crystal, space group, system, theory, remark, polycrystalline transverse sound velocity [km s⁻¹], Debye temperature from elastic wave velocities [K]
Ru4Mn2SiGe, P4/mmm, -, r²SCAN, -, 3.707, 522.5
In5Ga3As8, Pm, -, SevenNet-l3i5 (machine-learned potential), -, 2.149, 236.8
MnSiN2, P63/mmc, -, GGA-PBEsol, not the ground state, 5.080, 786.9
Pd4Co4Mn, I4/mmm, in the unit cell of MnCo4Ni4, GGA-PBEsol, -, 3.342, 509.0
Ag2CdSnSTe3, Cc, -, GGA-PBEsol, -, 1.519, 163.5
AuNi3, P63/mmc, in the unit cell of Ni3In, r²SCAN, -, 1.927, 277.5
CsGaSe2, C2/c, -, r²SCAN, -, 1.278, 129.7
ScLuSi2, Amm2, -, HSE, -, 3.545, 436.6
AlCo4Hf3, R-3m, -, GGA-PBEsol, -, 2.602, 356.4
Al2InAs2Sb, Cm, in the unit cell of InAl2P2Sb, r²SCAN, -, 2.683, 306.4
Y4Sb3Bi, P2/c, -, PET-OMat-S (machine-learned potential), -, 2.163, 229.8
TaGe, Immm, -, GGA-PBEsol, -, 2.549, 328.9
GaTaO4 (gallium tantalate), P1, -, SevenNet-l3i5 (machine-learned potential), -, 2.901, 433.6
PtSn, Pm-3m, -, GGA-PBEsol, doubtful, 0.571, 73.56
Ni3VSe4, Imm2, -, PET-OMat-S (machine-learned potential), -, 1.521, 189.0
Pb2ZnBeAs4, Ama2, -, PET-MAD-S 1.6 (machine-learned potential), -, 2.228, 252.0
PbCo2La2Ge3Si2, Ima2, -, MACE-MPA-0 (machine-learned potential), -, 2.363, 291.5
BaSr2S3, C2/m, -, MACE-MPA-0 (machine-learned potential), -, 2.782, 295.8
CdMg3CsP3, Pmm2, -, GGA-PBEsol, -, 2.450, 277.7
Bi2KRbCs4, P-62m, -, MACE-MPA-0 (machine-learned potential), -, 0.972, 84.14
PtTa, Pmma, -, GGA-PBEsol, -, 2.491, 329.3
ordered AlP0.2As0.8, Imm2, -, GGA-PBEsol, -, 3.432, 403.4
Zn3STe2, P1, -, PET-OMat-S (machine-learned potential), -, 2.160, 249.7
Ni5Mn, P-62m, -, GGA-PBEsol, -, 3.157, 477.5